Computed values

compound	case	method	remark	valence band maximum relative to the vacuum above [eV]	conduction band minimum relative to the vacuum above [eV]
a bilayer of H-MoSeTe (Se-Mo-Te from the bottom) in AbA CbC stacking	sites lettered from the bottom, anions in capitals	rev-vdW-DF2	not checked against measurements	-4.477	-3.655